Q: What does DFT (PBEsol) give for a two-dimensional structure of WTe2 (at an in-plane biaxial strain of +2%)?
A: The valence band maximum below the vacuum level is 4.85 eV.